HSE06 on r²SCAN geometries run on amorphous oxide with a metal composition of In:Ga:Zn = 1:4:1, O atom (bonded to 3 Ga; 3.30 Å from the defect) at interstitial H (charge -1; as H on metal; nearest metals Ga at 1.6 Å, Zn at 2.4 Å, Ga at 2.8 Å, Zn at 2.9 Å and Ga at 3.0 Å) (remark: such values missed their lab check; a learned potential made the glass; usually not the lowest form at this charge) finished: ¹⁷O quadrupole coupling constant (C_Q) = 5.48 MHz
DFT (r2SCAN) run on a-GaZnO (Ga:Zn = 2:1), O atom (bonded to 2 Ga and 1 Zn; 2.86 Å from the defect) at an O vacancy with one H 3.4 Å away (charge +1; as H on metal; the missing O was bonded to 2 Ga and 1 Zn; the metals nearest to the vacant site are Ga at 1.7 Å, Ga at 2.0 Å, Zn at 2.1 Å, Ga at 3.3 Å and Zn at 3.4 Å) (remark: such values missed their lab check; a learned potential made the glass; the sign means little, as η is near 1) finished: ¹⁷O quadrupole coupling constant (C_Q) = -4.43 MHz, asymmetry parameter of the nuclear quadrupole interaction = 0.93
HSE06 on r²SCAN geometries run on amorphous oxide with a metal composition of In:Ga:Zn = 3:2:1, O atom (bonded to 3 In and 1 Ga; 2.99 Å from the defect) (the lower in coupling of 2 such) at an O vacancy (charge 0; the missing O was bonded to 3 In and 1 Ga; nearest metals In at 1.9 Å, In at 2.1 Å, In at 2.4 Å, Ga at 2.4 Å and Ga at 3.7 Å) (remark: such values missed their lab check; a learned potential made the glass; it may ionize in a larger cell) finished: ¹⁷O quadrupole coupling constant (C_Q) = -2.21 MHz